amorphous SiO<sub>2</sub> slab terminated with OH at an areal density of 4.1 nm⁻², etch step (*O)3Si(OH) + H2O(g) + NH3(g) → (*O)2Si(OH)2 + *OH + NH3(g) (H2O breaking the Si-O back bond, with NH3 as the proton's relay), initial d(Si-O) = 1.59, 1.62, 1.64, 1.65 Å at the reacting Si, 1.62 Å bond broken, cell area 1.45 nm² by HSE06-D3(BJ)//r2SCAN+rVV10 (remark: one patch of a glass that a learned potential made; one site of one small amorphous model; the surface is metastable, as it has a lower form) => calculated electronic gap of the starting thin slab model, counting surface states 7.32 eV, HOMO level of the slab before the etch step (E<sub>vac</sub> = 0) -9.09 eV, vacuum-referenced lowest unoccupied eigenvalue of the slab prior to the step -1.78 eV, calculated thin-slab E<sub>gap</sub> incl. surface states after reaction and desorption of any volatile product 7.48 eV, position of the slab's highest occupied electronic level after the step and loss of any gaseous product (vacuum level set to zero) -9.19 eV, E<sub>LUMO</sub> of the reacted slab (E<sub>vac</sub> = 0, any gas product removed) -1.71 eV